Simulation summary

We ran r²SCAN on Yb5P3O13H [P6_3, No. 173] and found that its net spin moment is 0.0 μ_B/atom.